Computed values

| Compound | Space group | Functional | Remark | Elastic stiffness coefficient c44 [GPa] | VRH Poisson's ratio | Polycrystalline longitudinal sound velocity [km/s] | Transverse acoustic velocity v_T in polycrystalline form [km/s] | Debye characteristic temperature from elastic data [K] |
|---|---|---|---|---|---|---|---|---|
| Cd4Hg2SSe5 | P3m1 | PBE+D3 | doubtful | 9.37 | 0.396 | 3.196 | 1.328 | 146.2 |